Computed values

amorphous germanium-arsenic-tellurium-selenium (18 at.% Ge, 41 at.% As, 27.5 at.% Te and 13.5 at.% Se); a learned potential; density ρ: 4.853 g/cm³; total atomic number density: 32.64 atoms/nm³; ⟨r⟩: 2.817
a-Ti₂₃.₂Hf₈.₄Al₂O₆₆.₃; r2SCAN with HSE06's shift (remark: a learned potential made the glass); calculated band gap energy by the Tauc method: 4.07 eV; index of refraction at 633 nm: 2.291
a-Zr–La–Lu–Ba–O (17.4 at.% Zr, 7.9 at.% La, 6.4 at.% Lu, 6 at.% Ba and 62.3 at.% O); r2SCAN+rVV10 (remark: a learned potential made the glass); density ρ: 6.106 g/cm³; modulus of elasticity in tension: 87.5 GPa; average number of nearest neighbors per cation: 6.37; average bond length: 2.343 Å; formation energy relative to the pure elements: -3.63 eV atom⁻¹
a-Al₂₂.₁Si₁₁.₇Na₆.₄O₅₉.₈; r2SCAN+rVV10 (remark: a learned potential made the glass); density ρ: 2.628 g/cm³; modulus of elasticity in tension: 92.7 GPa; average number of nearest neighbors per cation: 4.38; average bond length: 1.865 Å; formation energy relative to the pure elements: -3.03 eV atom⁻¹
a-La₂₂Zr₁₀.₂Al₅.₇O₆₂; r2SCAN+rVV10 (remark: a learned potential made the glass); density ρ: 5.744 g/cm³; modulus of elasticity in tension: 98.1 GPa; average number of nearest neighbors per cation: 6.33; average bond length: 2.323 Å; formation energy relative to the pure elements: -3.66 eV atom⁻¹
a-B₂₁.₆P₈.₄Al₆.₆O₆₃.₄; r2SCAN+rVV10 (remark: a learned potential made the glass); density ρ: 2.172 g/cm³; modulus of elasticity in tension: 42.6 GPa; average number of nearest neighbors per cation: 3.53; average bond length: 1.499 Å; formation energy relative to the pure elements: -2.59 eV atom⁻¹
a-ZTO (Zn:Sn = 51:49); r2SCAN+rVV10 (remark: a learned potential made the glass); density ρ: 6.196 g/cm³; modulus of elasticity in tension: 123 GPa; average number of nearest neighbors per cation: 5.09; average bond length: 2.039 Å; formation energy relative to the pure elements: -1.69 eV atom⁻¹
a-Sn₂₁.₃Ga₉.₄Ge₄.₂O₆₅.₁; r²SCAN (remark: a learned potential made the glass); static dielectric constant: 13.5
amorphous Si52Sc23Al15La10 oxynitride with 21% N; HSE06 (remark: a learned potential made the glass); calculated electronic gap counting tail states: 4.62 eV
a-IGO (In:Ga = 56:44); r2SCAN+rVV10 (remark: a learned potential made the glass); density ρ: 6.315 g/cm³; modulus of elasticity in tension: 116 GPa; average number of nearest neighbors per cation: 5.24; average bond length: 2.057 Å; formation energy relative to the pure elements: -1.88 eV atom⁻¹
amorphous germanium-arsenic-selenium-sulfur (16 at.% Ge, 37 at.% As, 30 at.% Se and 17 at.% S); r2SCAN with HSE06's shift (remark: a learned potential made the glass); index of refraction at 1550 nm: 2.733
a-Si₂₂.₆Ta₉.₂O₆₈.₂; r²SCAN (remark: a learned potential made the glass); energy of formation (E_form): -2.922 eV atom⁻¹